DFT results

Compound  Space group  Theory  Result
Pt4MgYSi2  No. 38  r²SCAN  Fermi-level DOS projected onto Y 4d orbitals (per eV per Y atom) 0.42; Fermi-level DOS projected onto Pt 5d orbitals (per eV per Pt atom) 0.17; Fermi-level DOS projected onto Si 3p orbitals (per eV per Si atom) 0.32
NbCoRbS3  No. 11  r²SCAN  Fermi-level DOS projected onto Co 3d orbitals (per eV per Co atom) 0.21; Fermi-level DOS projected onto Nb 4d orbitals (per eV per Nb atom) 0.20; Fermi-level DOS projected onto S 3p orbitals (per eV per S atom) 0.017